First-principles data

[r²SCAN+U] Li4MnTiW2O12 [P1]: electron effective mass m* = 1.10 m_e